Computed values

DFT-LDA run on Hg₅Te₆Zn (P3m1, #156), neutral mercury vacancy (V_Hg) (site 5 of 5), 48-atom cell finished: largest spin moment on one atom = 0.000 μB